First-principles data

Compound  Space group  System  Functional  Remark  Result
WS<sub>2</sub> 6-layer with stacking sequence AbA/BcB/AbA/CaC/AbA/BcB  -  atomic planes listed from the bottom, A/B/C for anions and a/b/c for cations  r2SCAN+rVV10  not checked against measurements  share of the VBM partial charge density in layer 6 from the bottom 3 %; conduction band edge at a fraction 0.53 of the path from Γ to K with respect to the vacuum level above the slab -4.135 eV; layer 1 contribution to the CBM (layers counted from the bottom) 3 %; layer 2 contribution to the CBM (layers counted from the bottom) 9 %; layer 3 contribution to the CBM (layers counted from the bottom) 24 %; layer 4 contribution to the CBM (layers counted from the bottom) 40 %
orthorhombic Si<sub>2</sub>N<sub>2</sub>O (disilicon dinitride oxide)  Cmc2<sub>1</sub>, no. 36  v<sub>O</sub>–H<sub>i</sub> pair, charge +1, atom: Si with 3 N at 1.69 Å and 1 H at 1.70 Å, 1.7 Å from the defect  HSE06 ΔSCF on r2SCAN geometries  such values missed their lab check; the H fills the vacancy; the frozen core may make Si's shifts 10 to 20% too large  change in silicon 2p binding energy from its perfect-crystal value 0.93 eV
amorphous SiO_x network with stoichiometry x = 1.75 (represented by Si<sub>40</sub>O<sub>70</sub>)  -  reaction Si-Si + HBr → Si-Br + H-Si of one molecule with one Si-Si bond, for a typical Si–Si bond of 2.35 Å, with 3 O and 1 Si neighbors on the attacked atom and 3 O and 1 Si on the leaving atom, whose other bonds make angles of 106°, 109° and 117° with this bond  PBE0-D3(BJ) on r2SCAN+rVV10 geometries  barely checked against measurements; the glass is a bond-switching model; other bonds change too; probably about 0.2 eV too low, to judge by coupled cluster on molecules  TS energy (relative to the isolated molecule and bare glass) 1.91 eV; barrier height from the molecule's lowest-energy configuration adjacent to the bond 2.08 eV
quartz (silicon dioxide)  P3<sub>2</sub>21, no. 154  Ga<sub>Si</sub>–Cu<sub>i</sub> pair, charge -1, spin 1/2, about C1 symmetry, nucleus: O with 2 Si at 1.60 to 1.72 Å and 1 Cu at 2.29 Å, 2.29 Å from the atom with the most spin  HSE06 hybrid DFT  this charge is never the stable one  ¹⁷O HFC principal value A<sub>ii</sub> (lowest in magnitude) -165 MHz; oxygen-17 hyperfine interaction tensor eigenvalue with the middle absolute value -167 MHz; ¹⁷O principal hyperfine coupling constant (largest in magnitude) -230 MHz; core-polarization contribution to the ¹⁷O isotropic hyperfine coupling constant 14.8 MHz